DFT results

HSE predicts that Cl1 H2 Y1(11-20) surface (P6/mmm, No. 191) (d_slab = 15.2 Å) has an ionisation energy of 5.1 eV.
rVV10 gives an atomically thin sheet of In2S3 (indium(III) sulfide) (Cmc21, No. 36) (2 layers thick) an ionisation energy of 6.7 eV.